With r2SCAN, we obtain for the (001) surface of Pd5Se2 (space group C2/c) (8.2 Å film) a ⟨dNN⟩ of 2.441 Å, a separation of the film's two opposite outermost atomic planes of 7.151 Å and a minimum atomic pair distance r_min of 2.379 Å.
Calculations on triclinic SnPb2O4 (space group P1) with r2SCAN+rVV10 yield an enthalpy of formation of -1.41 eV/atom.
With HSE03, we obtain for the orthorhombic Lu2TiO5 (001) surface (space group Cmcm) (d_slab = 15.4 Å) an ionisation energy of 5.19 eV.
Calculations on Al substituting for In in Y2Sc3InN6 (space group Pmmm) (1 in 4) with r2SCAN yield a lattice parameter along the a axis of 3.300 Å, a b-axis lattice constant of 4.642 Å, a unit cell dimension c of 9.907 Å, a mean distance between the dopant and its 6 nearest neighbours of 2.311 Å and a relative change in volume per atom of -0.656 %.
Calculations on the orthorhombic ScPdSi (001) surface (space group Pnma) (d_slab = 3.7 Å) with r2SCAN yield a surface formation energy of 1.70 J m⁻².
Calculations on tetragonal Ti2NbC2N (space group I4mm) with PBEsol yield an enthalpy of formation of -1.16 eV/atom.
With r2SCAN+rVV10+SOC, we obtain for Sn substituting for Bi in CaScBi2 (space group R-3m) (1 in 14) a density of states within about 0.4 eV of the Fermi energy of 0.334 states/eV per atom.
Calculations on the (11-20) surface of TiTaZnC (space group R3m) (7.7 Å film) with GAM (remark: doubtful: it includes the strain energy of another functional's geometry) yield a surface formation energy of 2.52 J m⁻².
With HSE06, we obtain for a Te_Si center (site 1 of 3) in 6H-SiC (space group P63mc) (on 1 of 24 sublattice sites) a calculated largest eigenvalue gap in the neighborhood of the Fermi level of 2.189 eV, a calculated energy of the lowest unoccupied state relative to the highest occupied state of 0.000 eV and a largest on-site spin moment of 0.000 μB. Measurements on undoped SiC (6H, P63mc) find a band gap of 3.02 eV.
Calculations on a neutral v_N center (site 14 of 16) in triclinic ordered Si1.25Ge1.75N4 (space group P1) (supercell of 28 atoms) with PBEsol (remark: doubtful) yield a calculated largest eigenvalue gap in the neighborhood of the Fermi level of 0.871 eV.
Calculations on a neutral Nb_In center in cubic NbV4In (space group F-43m) (supercell of 24 atoms) with r2SCAN yield an average outward displacement of the defect's nearest neighbors of -0.057 Å and a maximum change in position of a host atom of 0.064 Å.
Calculations on the (010) surface of CdZnTe2 (space group Pmc21) (7.7 Å film) with HSE12s yield a calculated min. direct gap of 2.460 eV.
Calculations on the rhombohedral KAsF6 (11-20) surface (space group R-3m) (d_slab = 15.0 Å) with WC yield a calculated band gap of 4.44 eV.
With r2SCAN, we obtain for the orthorhombic AgCuIn2Bi2 (110) surface (space group F222) (d_slab = 9.7 Å) a surface formation energy of 0.33 J m⁻².
Calculations on rhombohedral In3Se3S (space group R-3m) with PBEsol yield a V/N of 26.3 Å³ per atom.
With EAM (force field), we obtain for the monoclinic Ti4Ta4W3 (110) surface (space group C2/m) (d_slab = 4.5 Å) a surface formation energy of 2.01 J m⁻².
With r2SCAN+rVV10, we obtain for the tetragonal Ba4InO (001) surface (space group I41/a) (d_slab = 9.0 Å) a density of states within about 0.2 eV of the Fermi energy of 1.059 states/eV per atom.
Calculations on an In_Ge center in tetragonal ordered Sn0.8Ge0.2Te (space group I4) (on 1 of 4 sublattice sites) with r2SCAN yield a lattice parameter along the a axis of 9.963 Å, a unit cell dimension c of 6.362 Å, a mean distance between the dopant and its 5 nearest neighbours of 3.185 Å and a relative change in volume per atom of -0.631 %.
Calculations on a Bi_Sn center (next to 3 S and 3 Se) in trigonal Sn2GeS2Se4 (space group P3m1) (on 1 of 8 sublattice sites) with HSE06+D3(BJ) (remark: doubtful: it includes the strain energy of another functional's geometry) yield a substitutional energy of 1.56 eV.
Calculations on the tetragonal NbSn2 (100) surface (space group I4/mmm) (d_slab = 9.1 Å) with HSE06 yield a work function Φ of 4.39 eV.
Calculations on the trigonal Fe5Co (11-20) surface (space group P-3m1) (d_slab = 4.0 Å) with PBEsol yield a ⟨dNN⟩ of 2.356 Å, a separation of the film's two opposite outermost atomic planes of 1.980 Å and a minimum atomic pair distance r_min of 2.325 Å.
Calculations on the tetragonal NaAlSe2 (100) surface (space group I4/mcm) (d_slab = 7.5 Å) with PBEsol yield a CBM depth below vacuum of 3.56 eV.
With HISS, we obtain for a Bi_Nb center in cubic NbRu2Al (space group Fm-3m) (25% Bi doping) a density of states within about 0.4 eV of the Fermi energy of 0.024 states/eV per atom.
With r2SCAN+rVV10, we obtain for the (101) surface of Zr4CoGa (space group P4/mcc) (8.3 Å film) a work function Φ of 3.69 eV.